First-principles data

Calculations on the (11-20) face of ordered Na<sub>0.5</sub>Li<sub>0.5</sub>BeP [P-3m1, No. 164] (7.3 Å film) with HSEsol yield a valence band maximum below the vacuum level of 5.1 eV.

With r²SCAN, we obtain for Zn substituting for Ge in β-Ge3N4 [P63/m] (1 in 18) a calculated largest energy gap near the Fermi level of 1.764 eV and a calculated energy separation between the highest filled and lowest empty states of 0.000 eV.

Calculations on a sheet of Ti2SbTe2 [R-3m] (3 layers) with r²SCAN+D3(BJ) yield a cleavage energy E<sub>cl</sub> of 0.5 J m⁻².

With PBEsol, we obtain for ordered Pb<sub>4</sub>SnSe<sub>0.5</sub>S<sub>2.5</sub>Te<sub>2</sub> [Amm2, No. 38] (remark: doubtful: the gap is so narrow that the bands may be crossed or inverted) a calculated band gap of 0.1 eV.

Calculations on AlB2-type B<sub>2</sub>V with PBEsol yield an average DOS within approximately ±0.4 eV of the Fermi level of 0.401 states/eV per atom.

With r²SCAN, we obtain for the (11-20) face of CoNi<sub>3</sub>Pd<sub>3</sub> [R3m, No. 160] (6.5 Å film) an average DOS within approximately ±0.2 eV of the Fermi level of 0.830 states/eV per atom, a spin polarisation in the vicinity of the Fermi level of -61.88 % and a maximum local spin moment of 2.149 μB.

Calculations on a neutral Y vacancy (next to 3 S and 3 Se) in Y8CSe3S4 [R-3m] (32-atom cell, from the pure elements) with PBEsol yield an E<sub>form</sub> of 1.6 eV.

Calculations on AlIn<sub>2</sub>N<sub>6</sub>Sc<sub>3</sub> [Pm, No. 6] with r²SCAN yield a length of lattice vector a of 4.513 Å, a unit cell dimension b of 4.508 Å and a lattice parameter c of 7.091 Å.